monoclinic Ba6IrSb2 in P21/c, #14 was studied in r2SCAN+rVV10, where its formation energy equals -0.78 eV per atom.
monoclinic Cs2CuPu3O12 in C2/m, #12 was studied in r2SCAN, where its formation energy equals -2.24 eV per atom.